First-principles data

Crystal & Space group & Theory & Result \\
\hline
Cu$_{2}$TiO$_{4}$ & I4$_{1}$/a & r2SCAN+U with the gap of HSE06, with independent particles & thin-film extinction coefficient (k) at λ = 193 nm 1.66; 193 nm refractive index (RI) of the film 2.42 \\
Ta4GeC3 & P63/mmc & r2SCAN+rVV10, with independent particles & thin-film extinction coefficient (k) at λ = 193 nm 2.11; 193 nm refractive index (RI) of the film 2.11 \\
Y$_{3}$Ir$_{5}$Cu & P$\bar{3}$m1 & r2SCAN, with independent particles & thin-film extinction coefficient (k) at λ = 193 nm 1.99; 193 nm refractive index (RI) of the film 1.65; thickness for OD 3 at 193 nm 54 nm \\
Ba$_{3}$RuOH$_{6}$ & P4/mbm & r2SCAN, with independent particles & thin-film extinction coefficient (k) at λ = 193 nm 1.09; 193 nm refractive index (RI) of the film 2.03 \\
HfNb$_{2}$Bi & P4$_{2}$/mmc & r2SCAN, with independent particles & thin-film extinction coefficient (k) at λ = 193 nm 2.35; 193 nm refractive index (RI) of the film 1.90; thickness for OD 3 at 193 nm 45 nm \\
La3InO6 & Cmc21 & r2SCAN with the gap of HSE06, with independent particles & thin-film extinction coefficient (k) at λ = 193 nm 0.46; 193 nm refractive index (RI) of the film 2.56 \\
Pb2AlTaO6 & Fm-3m & r2SCAN with the gap of HSE06, with independent particles & thin-film extinction coefficient (k) at λ = 193 nm 1.94; 193 nm refractive index (RI) of the film 2.67 \\
CaZn$_{2}$OS$_{2}$ & P3m1 & r2SCAN with the gap of HSE06, with independent particles & thin-film extinction coefficient (k) at λ = 193 nm 1.19; 193 nm refractive index (RI) of the film 3.08 \\
MgNi$_{2}$V$_{2}$O$_{8}$ & Cmce & r2SCAN with the gap of HSE06, with independent particles & thin-film extinction coefficient (k) at λ = 193 nm 1.31; 193 nm refractive index (RI) of the film 2.55 \\
TaWNi2B2 & Pmn21 & r2SCAN, with independent particles & thin-film extinction coefficient (k) at λ = 193 nm 2.29; 193 nm refractive index (RI) of the film 2.06; thickness for OD 3 at 193 nm 46 nm \\
Ca6MgPd2 & Immm & r2SCAN, with independent particles & thin-film extinction coefficient (k) at λ = 193 nm 1.25; 193 nm refractive index (RI) of the film 0.84 \\
HfWNi2B2 & Pmn21 & r2SCAN, with independent particles & thin-film extinction coefficient (k) at λ = 193 nm 2.12; 193 nm refractive index (RI) of the film 2.07; thickness for OD 3 at 193 nm 50 nm \\
Bi$_{2}$PdGeSb$_{2}$O$_{12}$ & P312 & r2SCAN+rVV10 with the gap of HSE06, with independent particles & thin-film extinction coefficient (k) at λ = 193 nm 1.26; 193 nm refractive index (RI) of the film 2.19 \\
BaSrMg$_{4}$N$_{4}$ & P$\bar{3}$m1 & r2SCAN with the gap of HSE06, with independent particles & thin-film extinction coefficient (k) at λ = 193 nm 1.21; 193 nm refractive index (RI) of the film 2.36 \\
Mg$_{2}$CrTi$_{2}$O$_{8}$ & P2$_{1}$/c & r2SCAN+U with the gap of HSE06, with independent particles & thin-film extinction coefficient (k) at λ = 193 nm 1.31; 193 nm refractive index (RI) of the film 2.13 \\
Hf2AsN2 & R-3m & r2SCAN, with independent particles & thin-film extinction coefficient (k) at λ = 193 nm 2.00; 193 nm refractive index (RI) of the film 1.71 \\
YRhO$_{3}$ & Pnma & r2SCAN with the gap of HSE06, with independent particles & thin-film extinction coefficient (k) at λ = 193 nm 0.94; 193 nm refractive index (RI) of the film 2.34 \\
Bi$_{2}$SiO$_{5}$ & Cmc2$_{1}$ & r2SCAN+rVV10 with the gap of HSE06, with independent particles & thin-film extinction coefficient (k) at λ = 193 nm 1.24; 193 nm refractive index (RI) of the film 2.76 \\
TaMoAs$_{2}$ & P$\bar{6}$m2 & r2SCAN, with independent particles & thin-film extinction coefficient (k) at λ = 193 nm 2.90; 193 nm refractive index (RI) of the film 2.50; thickness for OD 3 at 193 nm 35 nm \\
RhVO$_{4}$ & I4$_{1}$md & r2SCAN with the gap of HSE06, with independent particles & thin-film extinction coefficient (k) at λ = 193 nm 1.51; 193 nm refractive index (RI) of the film 2.20 \\
W$_{4}$FeB$_{4}$ & Amm2 & r2SCAN, with independent particles & thin-film extinction coefficient (k) at λ = 193 nm 2.37; 193 nm refractive index (RI) of the film 2.22; thickness for OD 3 at 193 nm 44 nm \\
CaBi$_{2}$O$_{4}$ & C2/c & r2SCAN with the gap of HSE06, with independent particles & thin-film extinction coefficient (k) at λ = 193 nm 1.10; 193 nm refractive index (RI) of the film 2.24 \\
In3Ga3TeSe5Cl6 & P1 & r2SCAN with the gap of HSE06, with independent particles & thin-film extinction coefficient (k) at λ = 193 nm 1.17; 193 nm refractive index (RI) of the film 2.27 \\
Ba$_{4}$Zn$_{3}$Ga$_{5}$ & P$\bar{6}$m2 & r2SCAN, with independent particles & thin-film extinction coefficient (k) at λ = 193 nm 1.80; 193 nm refractive index (RI) of the film 0.90; thickness for OD 3 at 193 nm 63 nm \\